| Formula | Symmetry | Case | Method | Remark | Work function [eV] |
|---|---|---|---|---|---|
| ScZrRuCo intermetallic | F-43m | (110) facet, 6.7 Å thick film | r²SCAN | - | 4.20 |
| La8CuSn2 intermetallic | P-1 | (010) facet, 12.9 Å thick film | GGA-PBEsol | - | 3.22 |
| tantalum selenide TaSe4 | P4/mcc | (110) facet, 16.7 Å thick film | HSE06 | doubtful | 4.03 |
| titanium vanadium germanide Ti2VGe2 | P4/mbm | (100) facet, 9.8 Å thick film | r2SCAN+D3(BJ)-ATM | - | 4.01 |
| platinum telluride Pt8Te | I4/mmm | (001) facet, 7.9 Å thick film | GGA-PBEsol | - | 5.44 |
| Ta5Co intermetallic | C2/m | (100) facet, 4.8 Å thick film | HSE06 | doubtful | 3.77 |
| BaAgGa3 intermetallic | I4mm | (100) facet, 6.7 Å thick film | HSE06 | - | 3.21 |
| copper chromium sulfide CuCrS2 | R3m | (11-20) facet, 5.2 Å thick film | r²SCAN | - | 5.22 |